Simulation summary

When H substituting for O in Ba2MgUO6 (Fm-3m) (1 in 18) is calculated with PBEsol, the substitution energy is 4.19 eV.
When Mg2TiAu3 (P4/mmm) is calculated with PBEsol (remark: without LO-TO splitting), the top zone-centre optical mode is 256 1/cm.
We ran PBEsol on a Sb atom occupying a Ta lattice site (Sb_Ta) in L12 TaCo3 (substituted fraction x = 1/8) and found that its substitution energy is 1.40 eV.
We ran r²SCAN on AuBiOS (Cmme) and found that its DOS near E_F (about ±0.4 eV) is 0.038 states/eV per atom.